When Er5Pd2Te in I4/mcm is calculated with r2SCAN, the formation energy per atom is -0.88 eV per atom.

We ran r2SCAN on ZrAuGa2 in P4/mmm, No. 123 and found that its formation energy per atom is -0.56 eV per atom.

We ran r2SCAN on Pb3O5 in Cmce, No. 64 and found that its formation energy per atom is -1.00 eV per atom.

When Sr2MnZrO6 in Fm-3m, No. 225 is calculated with HSE06, the formation energy per atom is -2.86 eV per atom.

When MgP2 in Pna21 is calculated with HSEsol, the formation energy per atom is -0.44 eV per atom.

We ran r²SCAN+rVV10 on CdBeSe2 in Pna21, No. 33 and found that its formation energy per atom is -0.81 eV per atom.

When Sc5HfC4 in C2/m, No. 12 is calculated with r2SCAN, the formation energy per atom is -0.68 eV per atom.

When Y4MgCdGe4 in P4/mbm, No. 127 is calculated with r2SCAN, the formation energy per atom is -0.85 eV per atom.

When Fe31IrPd32 in I4/mmm, No. 139 is calculated with r2SCAN, the formation energy per atom is -0.11 eV per atom.

We ran r2SCAN on CaIrIn5 in P4/mmm, No. 123 and found that its formation energy per atom is -0.42 eV per atom.

When CaYBiSe4 in P2/m is calculated with r²SCAN+rVV10, the formation energy per atom is -1.58 eV per atom.

We ran r2SCAN on WO(SO4)2 in P21/c, No. 14 and found that its formation energy per atom is -1.56 eV per atom.

We ran r²SCAN+rVV10 on Y5TeSe4 in C2/m, No. 12 and found that its formation energy per atom is -1.93 eV per atom.

We ran r2SCAN on BaSnO3 in R-3, No. 148 and found that its formation energy per atom is -2.35 eV per atom.

When Ag8AlAs7Se16 in P-1, No. 2 (no spin) is calculated with r²SCANh, the formation energy per atom is -0.17 eV per atom.

We ran r²SCAN+rVV10 on ThSc3Sb4 in Cmmm, No. 65 and found that its formation energy per atom is -1.10 eV per atom.